Computed values

Compound; Space group; Theory; Result
MgAg7Zn4; P-1; DFT (r2SCAN); "partial DOS of Ag 4d states at E_F per eV and Ag atom 0.031; partial DOS of Zn 3d states at E_F per eV and Zn atom 0.004"
monoclinic TiTa2O6; C2/m; r2SCAN+U; "Ti 3d electron count per atom (filled states) 2.2; normalized first moment of the occupied Ti 3d projected density of states about E_F -3.43 eV; Ta 5d electron count per atom (filled states) 2.4; normalized first moment of the occupied Ta 5d projected density of states about E_F -7.35 eV; O 2p electron count per atom (filled states) 4.9; normalized first moment of the occupied O 2p projected density of states about E_F -6.48 eV"
Hf4V2Ga3C3; C2/c; DFT (r2SCAN); calculated band gap with SOC 0.00 eV
monoclinic Cu3Te4; C2/m; DFT (r2SCAN); "Im ε_inter at ħω = 0.5 eV 113; Im ε_inter at ħω = 0.75 eV 65; Im ε_inter at ħω = 1 eV 39; Im ε_inter at ħω = 1.25 eV 23; Im ε_inter at ħω = 1.5 eV 16; Im ε_inter at ħω = 2 eV 6.8"
orthorhombic Ag6Au2Sb; Immm; DFT (r2SCAN); "G 22.2 GPa; E-modulus 62.0 GPa; Poisson's ratio 0.40; density 11.7 g/cm^3; modulus of hydrostatic compression 101 GPa; A_U 1.1"
monoclinic Cs2PaPuS4; P2/m; r2SCAN+rVV10; magnetic moment 0.88 Bohr magnetons per atom
monoclinic TiCl2; Pc; r2SCAN+U+rVV10 shifted to the HSE06 gap; "calculated absorption onset relative to the band gap 0.00 eV; photon energy hν at the 10 per micron onset of direct absorption 1.95 eV; absorption coefficient at 589 nm from direct transitions 13 per μm; ideal solar cell efficiency η (thickness L = 0.5 μm, direct absorption) 24.7 %"
hexagonal Mg3Zn4; P6_3/m; DFT (r2SCAN); "stiffness matrix element C11 71.0 GPa; stiffness matrix element C12 51.4 GPa; stiffness matrix element C13 45.8 GPa; stiffness matrix element C33 100 GPa; stiffness matrix element C44 22.4 GPa"
tetragonal Sr2Cu4AlGe3; P-4m2; DFT (r2SCAN); "electric field gradient (EFG) V_zz at strontium nuclei 2.39 ×10²¹ V/m²; strontium electric field gradient (EFG) asymmetry parameter 0.81; magnitude of the Sr quadrupole coupling constant 17.7 MHz; frequency of the uppermost Sr NQR line 2.78 MHz; electric field gradient (EFG) V_zz at aluminum nuclei -2.29 ×10²¹ V/m²; aluminum electric field gradient (EFG) asymmetry parameter 0.00"
tetragonal Ca5Pd4In; P4/mmm; DFT (r2SCAN); "unscreened Drude plasma frequency ħω_p 4.93 eV; smallest principal Drude plasma energy ħω_p 4.79 eV; lowest plasmon energy 9.79 eV; plasmonic quality factor −ε_1/ε_2 at 633 nm 1.3; solar absorptance α_s (opaque) 30 %; VLT (10 nm film) 47 %"
tetragonal TiP2; I4/mcm; DFT (r2SCAN); "CIELAB lightness L* 76; redness (a*) -3; b* coordinate in CIELAB colour space 3; metric chroma C*_ab 4"
tetragonal Au7ZnAl2; I4/mmm; DFT (r2SCAN); N(E_F) including spin-orbit coupling 0.31 per eV per atom
tetragonal Y2MgRu5B2; P4/mbm; DFT (r2SCAN); "Im ε_inter at ħω = 0.5 eV 87; Im ε_inter at ħω = 0.75 eV 68; Im ε_inter at ħω = 1 eV 42; Im ε_inter at ħω = 1.25 eV 24; Im ε_inter at ħω = 1.5 eV 21; Im ε_inter at ħω = 2 eV 13"
cubic YPt4Ge12; Im-3; DFT (r2SCAN); cell volume per atom 18.9 Å^3/atom
tetragonal Mg2Ir2P; P4/mbm; DFT (r2SCAN); cell volume per atom 16.0 Å^3/atom
PdSe2; R-3m; r2SCAN+rVV10; "optical dielectric constant (real part, 633 nm) 0.12; imaginary dielectric function ε_2(633 nm) 26"